Computed values

| crystal | symmetry | method | remark | result |
|---|---|---|---|---|
| Ra2NdCu2NbO8 | P4/mmm | HSE06 hybrid DFT | 4f levels left out | calculated least direct gap 2.93 eV; calculated band gap with spin-orbit coupling 2.48 eV |
| C10H10Cl2N2S2Zn | C2/c | r²SCAN+rVV10 | - | calculated least direct gap 2.62 eV |
| BaTaN2 | Cmce | HSE06 hybrid DFT | - | calculated least direct gap 0.56 eV; calculated band gap with spin-orbit coupling 0.39 eV; calculated least direct gap with spin-orbit coupling 0.55 eV |
| Na2Mg2IO6 | C2/m | HSE06 hybrid DFT | - | calculated least direct gap 3.78 eV |
| K2PdPo2 | Immm | HSE06 hybrid DFT | - | calculated least direct gap 1.49 eV; calculated band gap with spin-orbit coupling 0.00 eV |
| descloizite (lead zinc vanadate hydroxide) | - | HSE06 hybrid DFT | - | calculated least direct gap 4.12 eV; calculated band gap with spin-orbit coupling 4.01 eV; calculated least direct gap with spin-orbit coupling 4.01 eV |
| ordered Mg0.75Hg0.25Te | P-43m | HSE06 hybrid DFT | - | calculated least direct gap 1.99 eV; calculated band gap with spin-orbit coupling 1.70 eV; calculated least direct gap with spin-orbit coupling 1.70 eV |
| Rb4BeBr6 | Cm | HSE06 hybrid DFT | - | calculated least direct gap 5.09 eV; calculated band gap with spin-orbit coupling 5.00 eV |
| BaPuV2O8 | C2/m | HSE06 hybrid DFT | - | calculated least direct gap 3.33 eV |
| Tl2FeHfO6 | R3 | HSE06 hybrid DFT | - | calculated least direct gap 0.92 eV |
| NaAtO2F2 | Cmcm | r2SCAN meta-GGA | - | calculated least direct gap 4.40 eV; calculated band gap with spin-orbit coupling 3.65 eV; calculated least direct gap with spin-orbit coupling 3.87 eV |
| Ga3Am(BO3)4 | C2 | HSE06 hybrid DFT | - | calculated least direct gap 3.60 eV |
| K6AgF12 | R-3 | HSE06 hybrid DFT | - | calculated least direct gap 2.34 eV |
| C10H7BrN2 | P2_1/c | r²SCAN+rVV10 | - | calculated least direct gap 3.33 eV |
| HfFeIrGa | F-43m | HSE06 hybrid DFT | - | calculated least direct gap 0.73 eV |
| Ni2Ti3V(PO4)6 | P1 | HSE06 hybrid DFT | - | calculated least direct gap 1.52 eV |